[r²SCAN with spin–orbit coupling] Sr3CaHf4O12 in Pm, free carriers (electrons): 300 K Seebeck coefficient when doped to 1e+18 carriers per cubic centimeter = -472 uV/K, 300 K Seebeck coefficient when doped to 1e+19 carriers per cubic centimeter = -280 uV/K, 300 K Seebeck coefficient when doped to 1e+20 carriers per cubic centimeter = -126 uV/K, 300 K Seebeck coefficient when doped to 1e+21 carriers per cubic centimeter = -49 uV/K
[HSE06 with spin–orbit coupling] Zr(SO4)2 in Pnma, holes (remark: The holes are so heavy that they may hop rather than move in bands, which the calculation assumes): 300 K Seebeck coefficient when doped to 1e+18 carriers per cubic centimeter = 752 uV/K, 300 K Seebeck coefficient when doped to 1e+19 carriers per cubic centimeter = 553 uV/K, 300 K Seebeck coefficient when doped to 1e+20 carriers per cubic centimeter = 357 uV/K, 300 K Seebeck coefficient when doped to 1e+21 carriers per cubic centimeter = 172 uV/K